First-principles data

formula & symmetry & functional & E_form [eV/atom] & measured \\
\hline
MgHf & #129 & r2SCAN meta-GGA & -0.01 & - \\
Hf3Nb2Ga3 & #193 & r2SCAN meta-GGA & -0.54 & - \\
FrNdSe2 & #166 & r²SCAN+rVV10 & -1.99 & - \\
ScSe & #187 & r2SCAN meta-GGA & -1.77 & - \\
ZnIn2S4 & #10 & r²SCAN+rVV10 & -0.82 & - \\
Sr6P3S & #14 & r²SCAN+rVV10 & -1.36 & - \\
Pd3AuAl2 & #11 & r2SCAN meta-GGA & -0.74 & - \\
Pt2Au13 & #2 & r2SCAN meta-GGA & 0.01 & - \\
Cs2SeCl2F4 & #139 & r²SCAN+rVV10 & -2.10 & - \\
Rb2RuBrCl5 & #107 & r²SCAN+rVV10 & -1.51 & - \\
Sc3Mg12Ag & #123 & r2SCAN meta-GGA & -0.04 & - \\
Sr3GeAs4 & Pnma & r²SCAN+rVV10 & -0.99 & - \\
Mg2Rh4Zn2B & #139 & r2SCAN meta-GGA & -0.48 & - \\
VO2 & #2 & r²SCAN+U & -2.44 & VO2 (P21/c): formation enthalpy -713 kJ/mol, or -2.46 eV/atom (298 K) \\
Ce4CBr4Cl & #12 & r²SCAN+U & -1.77 & - \\
MgZnAl & #74 & r2SCAN meta-GGA & -0.06 & - \\
HfNb2Te4Se2 & #156 & r²SCAN+rVV10 & -0.80 & - \\
V2CrGa2 & #12 & r2SCAN meta-GGA & -0.19 & - \\
Al2O3 & #13 & r2SCAN meta-GGA & -3.27 & Al2O3 (phase not stated): formation enthalpy -1676 kJ/mol (298.15 K) \\
Ba2Mg6Al & #12 & r2SCAN meta-GGA & -0.04 & - \\
Sr2MgPd4Zn3 & #115 & r2SCAN meta-GGA & -0.60 & - \\
BaZrSi2O7 & #14 & r2SCAN meta-GGA & -3.34 & - \\
SrRuOsP2 & #119 & r2SCAN meta-GGA & -0.91 & - \\
Cr2N & P2/c & r2SCAN meta-GGA & -0.45 & Cr2N (P-31m): formation enthalpy -114.7 kJ/mol, or -0.3963 eV/atom (298 K) \\